| formula | space group | system | theory | remark | result |
|---|---|---|---|---|---|
| HfPtAl | P-62c, no. 190 | Ni atom occupying a Pt lattice site (9-fold site), 1 in 12 | OFR2 | - | density of electronic states g(E) within roughly 0.4 eV on either side of the Fermi level 0.393 states/eV per atom |
| Cu3Sn | P63/mmc, no. 194 | Ge atom occupying a Sn lattice site, 1 in 6 | PBEsol | - | density of electronic states g(E) within roughly 0.4 eV on either side of the Fermi level 0.277 states/eV per atom |
| Mo3VS3Te5 | P1, no. 1 | Bi atom occupying a Mo lattice site (site 1 of 3), 1 in 6 | rVV10 | doubtful: it relaxed to a cell whose proportions differ from the given one's by over 8% | density of electronic states g(E) within roughly 0.4 eV on either side of the Fermi level 0.558 states/eV per atom |
| NbCo2 | Fd-3m, no. 227 | Sc atom occupying a Nb lattice site, 1 in 8 | HSEsol | - | density of electronic states g(E) within roughly 0.4 eV on either side of the Fermi level 0.532 states/eV per atom; spin polarization around the Fermi energy 16.15 % |